DFT results

| Compound | Symmetry | Functional | Result |
|---|---|---|---|
| TaScMnO$_{5}$ | Cmc2$_{1}$ | GGA-PBE | calculated band gap 1.65 eV |
| BiNaO$_{2}$ | Cc | r2SCAN+rVV10 | net magnetic moment 0.00 μB per atom |
| A15 GaNb$_{3}$ | - | GGA-PBE | formation energy -0.19 eV per atom |
| Mo$_{3}$W$_{3}$K$_{2}$S$_{6}$ | P$\bar{6}$ | r²SCAN | formation energy -0.83 eV per atom |